Simulation summary

PBEsol on HSE06 geometries run on sapphire (Al2O3), Zn_Al-C_Al complex, charge +1, spin 1/2, about C1 symmetry, nucleus: C with 3 O at 1.28 to 1.30 Å, part of the defect, 2.83 Å from the atom with the most spin finished: isotropic ¹³C hyperfine coupling constant = -0.17 MHz, axial component b of the carbon-13 hyperfine tensor (A∥ = a + 2b) = 0.52 MHz, ∫(ρ↑ − ρ↓) dV over the atom's Voronoi cell = 0.000 electrons
B2GP-PLYP-D3(BJ)//ωB97X-D3(BJ) run on the gas-phase dissociative ionization e⁻ + La(OH)(OiPr)2 → La(OH)(OiPr)⁺ + OiPr + 2 e⁻ (remark: not checked against measurements) finished: minimum energy thermochemically required for the reaction at 0 K = 9.56 eV
DFT-PBEsol run on W (space group Im-3m), randomly placed Pt atoms on W sites, 12.0 per 100 lattice sites finished: root mean square deviation (RMSD) of atomic positions from the lattice sites = 0.09 Å, peak principal strain w.r.t. the perfect crystal of equal volume, any cell, error up to 2 percentage points = 0.6 %
LAK on r²SCAN geometries run on beryllium-doped SiGe (F-43m) with a dopant concentration of 3.7×10²⁰ atoms/cm³ (1.56% of the germanium replaced), ordered alloy, neutral dopants in a periodic supercell, undoped r2SCAN lattice parameters, without SOC (remark: not checked against measurements) finished: L-valley energy relative to the conduction band minimum in the undoped host = 0.451 eV, change from undoped to doped in the band-edge-referenced energy of the L conduction valley = -0.005 eV
DFT-PBEsol run on Mo (space group Im-3m), ordered alloy with palladium at a site fraction x = 1/16 on the molybdenum sublattice, uncharged Mo15Pd ordered cell, symmetry Pm-3m, pulled along [100] under uniaxial stress finished: tensile Cauchy stress σ at a strain of 12.5% = 21.6 GPa, tensile Cauchy stress σ at a strain of 15% = 19.9 GPa
r²SCAN on HSE06 geometries run on rutile SnO2 (space group P4_2/mnm), Vac_O-Zn_Sn complex, charge +1, spin 1/2, about Cs symmetry, nucleus: Sn with 6 O at 2.04 to 2.08 Å, 4.77 Å from the atom with the most spin, mean of 2 alike finished: ∫(ρ↑ − ρ↓) dV over the atom's Voronoi cell = 0.000 electrons
DFT-HSE06 run on GaN, Zn_Ga-Mn_Ga complex, charge -1, spin 2, about Cs symmetry, nucleus: Ga with 4 N at 1.92 to 1.95 Å, 3.2 Å from the atom with the most spin, mean of 2 alike finished: ⁶⁹Ga quadrupole coupling constant = -4.39 MHz, asymmetry of the EFG tensor = 0.39, ∫(ρ↑ − ρ↓) dV over the atom's Voronoi cell = 0.011 electrons, s-orbital spin population in the atom's PAW sphere = 0.003 electrons, N_p↑ − N_p↓ in the atom's PAW sphere = 0.004 electrons, d-projected spin magnetization within the atom's PAW sphere = 0.003 electrons
PBEsol on r²SCAN geometries run on orthorhombic TiSi2 (space group Cmcm), La dissolved, chemical potentials bounded by the elemental phases or spontaneous vacancy formation, competing compounds not considered (remark: the same calculation in r2SCAN missed its lab check) finished: activation energy for Si-vacancy-mediated diffusion at equilibrium under Ti-rich conditions, referenced to the most stable site = 0.17 eV, equilibrium activation energy Q for diffusion via Si vacancies in the Si-rich limit, measured from its lowest-energy site = 3.70 eV
transition-state theory on r²SCAN+rVV10 run on α-cristobalite SiO2(101) with 4.9 single Si-OH groups per nm², reaction O-SbCl2* + H2S → O-SbCl(SH)* + HCl (co-reactant's ligand exchange; following O-H* + SbCl3 → O-SbCl2* + HCl; the grafted Sb is bonded to one O of the surface), in-plane supercell area 1.63 nm² (remark: this method missed its lab check on barriers; a higher saddle may lie on the way; the products lie above the transition state) finished: log10 of the gas-surface reaction rate in s⁻¹ per free site at a reactant gas pressure of 1 Torr and 100 °C = -1.4, log10 of the gas-surface reaction rate in s⁻¹ per free site at a reactant gas pressure of 1 Torr and 200 °C = -0.8, log10 of the gas-surface reaction rate in s⁻¹ per free site at a reactant gas pressure of 1 Torr and 300 °C = -0.4, log10 of the gas-surface reaction rate in s⁻¹ per free site at a reactant gas pressure of 1 Torr and 400 °C = -0.1, log10 of the rate coefficient in s⁻¹ for crossing the barrier out of the adsorbed state at 100 °C = 2.7, log10 of the rate coefficient in s⁻¹ for crossing the barrier out of the adsorbed state at 200 °C = 4.4
DFT (LDA) run on polar Pca2₁ phase of ZrO2 with 12.5 cat.% Eu and compensating vacancies on 3.12% of O sites, at zero stress, single quasirandom Zr28Eu4O62 supercell without domain walls, tensor axes: 1 long axis, 3 along P (P = 0 in fluorite) (remark: not checked against measurements; a more distorted form of the stress-free polar phase is lower) finished: elastic constant C11 = 273 GPa, elastic constant C22 = 374 GPa, elastic constant C33 = 389 GPa, elastic constant C23 = 147 GPa, elastic constant C13 = 128 GPa, elastic constant C12 = 148 GPa
ωB97M-V/SMD//B3LYP-D4 run on second transition state in the aqueous cleavage of the Ti-N bond of TiF3-NHTi(OH)3 (a cluster model of the oxidised surface of a nitride of Ti) by H2O2 (keeping its O-O bond), 3 further explicit waters, etchant at 1 mol/L, a path on which the metal first binds the new group; at this point: H transfer finished: Wiberg bond order between the central Ti and the leaving N = 0.41, IAO atomic charge at the Ti centre = 1.60 e, leaving-nitrogen IAO charge = -0.92 e
RPBE on rescaled r²SCAN geometries run on cubic Nb (space group Im-3m), substrate-free layer, 1.82 nm thick, parallel to the (111) plane, 19-monolayer film, J ∥ [1-21], 300 K (remark: not checked against measurements; functionals differ widely on its moments) finished: conductance per unit width in the ballistic limit (Fermi energy shifted by -0.2 eV) = 20.3 G₀/nm, conductance per unit width in the ballistic limit (Fermi energy shifted by -0.1 eV) = 16.8 G₀/nm, conductance per unit width in the ballistic limit (Fermi energy shifted by +0.1 eV) = 13.9 G₀/nm, conductance per unit width in the ballistic limit (Fermi energy shifted by +0.2 eV) = 13.2 G₀/nm
harmonic transition-state theory on RPBE//rev-vdW-DF2 run on the reaction CH3CH(CH3)NH* → CH3CH(CH3)N* + H* on Al/Cu-terminated θ-CuAl2(101) finished: 200 °C forward rate constant, log10(k/s⁻¹) = -1.0, 300 °C forward rate constant, log10(k/s⁻¹) = 1.5, 400 °C forward rate constant, log10(k/s⁻¹) = 3.3, log10(k_rev/s⁻¹) at 300 °C, per site at unit coverages = 1.4
RPBE//rev-vdW-DF2 run on SiH3CH3* → SiH2CH3* + H* step on Si-terminated t-WSi2(112) at a N(CH3)2 precoverage of 4.0 nm⁻², slab cell with a surface area of 1.24 nm² finished: reverse reaction barrier with respect to separately adsorbed products = 1.61 eV, TS energy vs. gas-phase reactant = 1.83 eV
optB88-vdW//rev-vdW-DF2 run on elementary step H2O2_ad → 2 OH_ad on Rh(111) with an O precoverage of 11.9 × 10¹⁴ atoms/cm², slab cell with a surface area of 1.01 nm² (remark: not checked against measurements) finished: Δ_rE for separately adsorbed species = -1.13 eV
RPBE//rev-vdW-DF2 run on elementary step CH3OH* → CH3O* + H* on CO-covered Ru(0001) with 5.9 preadsorbed CO per nm², slab cell with a surface area of 1.02 nm² (remark: any barrier to entering the layer is left out) finished: TS energy vs. gas-phase reactant = 1.03 eV
DFT-r2SCAN run on InAs (space group F-43m), under a constant hydrostatic pressure of 8 GPa, in tension along [100], other stresses relaxed, stress and strain counted from the hydrostatic state finished: transverse strain perpendicular to the loading direction and to [010] at 15% tensile strain = -5.3 %, transverse strain perpendicular to the loading direction and to [010] at 17.5% tensile strain = -6.1 %
PW6B95-D3(BJ)//ωB97X-D3(BJ) run on an intermediate of the gas-phase ligand exchange Ta((CH3)3CN)(N(CH3)2)3 + AlH(CH3)2 → TaH((CH3)3CN)(N(CH3)2)2 + Al(N(CH3)2)(CH3)2, singlet, with both the old and the new bonds (remark: not checked against measurements) finished: H_rel (298 K, separated reactants as zero) = -152.9 kJ mol⁻¹
rev-vdW-DF2 run on atomic H adsorbed on Ru/Si-terminated CsCl-type RuSi(110) precovered with 3.1 Cl per nm², slab cell with a surface area of 0.97 nm² finished: net Bader charge of the adsorbate = -0.15 e, work function change upon adsorption, ΔΦ = -0.04 eV, highest harmonic vibrational frequency of the adsorbate = 1863 cm⁻¹
r²SCAN ΔSCF run on zinc-blende ZnS (space group F-43m), Ag on Zn's site next to Al on Zn's site, charge 0, atom: Ag with 4 S at 2.48 to 2.51 Å, part of the defect (remark: such values missed their lab check, which had only other elements) finished: Ag 3d core-level binding energy shift relative to substitutional Ag on the Zn site in charge state -1 = 0.47 eV, initial-state term of ΔE_B(Ag 3d) (reference: Ag on the Zn site, defect charge -1) = 0.47 eV, final-state relaxation contribution to the Ag 3d BE shift (reference: Ag on the Zn sublattice at charge -1) = 0.00 eV
DFT-HSE06 run on near-interfacial O_i defect in an a-HfO2/a-Al2O3 stack, d = 3.1 Å from interface 1 (a-HfO2 side), Hf_2O_1 neighbour shell at q = +2, Hf_3 at q = -2, E_F = E_V of a-HfO2, O2 molecule reservoir (remark: one site in one model; not checked against measurements) finished: defect formation energy in charge state +1 = 0.15 eV
DFT-HSE06 run on P on Si's site with added H near the interface of nitrided SiO2 on the polar faces of 4H-SiC, 0.7 Å from interface 1 into the 4H-SiC, Si-face (0001) 4H-SiC in contact with nitrided SiO2 (remark: one site in one model; its depth differs with its charge) finished: net spin magnetic moment in charge state +1 = 1 μ_B, highest Hirshfeld atomic spin density, on P, q = +1 = 0.44 μ_B
optB88-vdW//rev-vdW-DF2 run on Ti(CH3)Cl3 adsorbed on Al-terminated γ-TiAl(110) precovered with 6.6 C2H5 per nm², 1.37 nm² cell (remark: the same calculation in rev-vdW-DF2 missed its lab check on clean surfaces; the surface itself rearranges; an adsorbed state may be short-lived; may include a further rebuilding of the surface) finished: binding energy to the surface (negative if bound) = -0.65 eV
DFT-HSE06 run on sinoite (Si2N2O), B_Si-B_Si complex, energetically preferred configuration in each charge state (remark: the pair may not be bound; the supercell may bias an open shell's anisotropy; not checked against measurements) finished: ε(-1/-2) − E_VBM at ΔV/V = -1.5% (hydrostatic) = 2.557 eV, ε(-1/-2) − E_VBM at ΔV/V = +1.5% (hydrostatic) = 2.475 eV, thermodynamic transition level ε(-1/-2) relative to the valence band maximum under -2% biaxial strain in the (001) plane = 2.692 eV, thermodynamic transition level ε(-1/-2) relative to the valence band maximum under +2% biaxial strain in the (001) plane = 2.404 eV, thermodynamic transition level ε(-1/-2) relative to the valence band maximum, uniaxial stress along [100] giving -1% strain = 2.563 eV, thermodynamic transition level ε(-1/-2) relative to the valence band maximum, uniaxial stress along [100] giving +1% strain = 2.460 eV
r²SCAN on r²SCAN+rVV10 geometries run on (2×1)-reconstructed Si(100) surface with one Si–OH and one Si–H per dimer, all Si–OH on the same side of the row, reacted SO2 (inserted into a surface Si-Si bond), coverage 0.85 × 10¹⁴ cm⁻² (remark: the surface is metastable, as it has a lower form; other products may be lower) finished: vacuum level (VL) shift due to the adsorbate, referenced to the adsorbate-free surface = 0.17 eV
RPBE//rev-vdW-DF2 run on the reaction SiH3Cl* → SiH2Cl* + H* on Ni/Si-terminated NiSi(111) precovered with 1.9 (Cp) per nm², 1.54 nm² cell (remark: an adsorbed state may be short-lived; the surface itself rearranges; the reactant is unbound in this method, so this means little) finished: forward activation barrier from the adsorbed reactant = 0.16 eV
DFT-r2SCAN run on AlN, Vac_N-Vac_Al complex, μ_tot(q = 0) = 0 μB, μ_tot(q = -1) = 1 μB (remark: this method missed its lab check) finished: (0/1−) charge transition level above the VBM = 1.72 eV, (0/1−) charge transition level below the CBM = 3.19 eV
PBE0-D3(BJ)/SMD//B3LYP-D4 run on aqueous cleavage of the Si-O bond of Si(OH)2-O in the ring Si(OH)2O(SiH2O)3 (a cluster model of SiO2) by HF with HCl, associative reaction path, 1 M etchant as a preformed complex, 3 added explicit waters (remark: this method missed its lab check) finished: free energy of the product complex with respect to the isolated reactants at 25 °C = 4.6 kJ mol⁻¹
r²SCAN-D4//ωB97X-D3(BJ) run on the gas-phase ligand exchange SiBr4 + Al(N(CH3)2)3 → SiBr3N(CH3)2 + Al(N(CH3)2)2Br (remark: not checked against measurements) finished: Δ_rH(298 K) = -75.8 kJ mol⁻¹
harmonic transition-state theory on rev-vdW-DF2 run on surface decomposition of AlClI2* to AlI2* + Cl* on the Al termination of NiAl(100) (remark: this method missed its lab check on barriers) finished: 200 °C forward rate constant, log10(k/s⁻¹) = 10.0, 300 °C forward rate constant, log10(k/s⁻¹) = 10.5, 400 °C forward rate constant, log10(k/s⁻¹) = 10.9, log10 γ at 300 °C, γ = reaction probability per gas-surface collision = 0.0
PBEsol on HSE06 geometries run on Ge, substitutional vanadium atom, at the measured lattice, charge -1, spin 1, about Td symmetry, nucleus: Ge with 4 Ge at 2.44 to 2.45 Å, 6.19 Å from the atom with the most spin, mean of 12 alike finished: ∫(ρ↑ − ρ↓) dV over the atom's Voronoi cell = -0.002 electrons
DFT-r2SCAN run on HfZrO4 (space group Pc), Ta_Hf-Sc_Hf complex, polar orthorhombic phase, Hf and Zr in alternate (001) planes, charge 0, atom: Ta with 7 O at 1.94 to 2.21 Å, part of the defect finished: ground-state partial charge on tantalum from Bader analysis = 2.94 e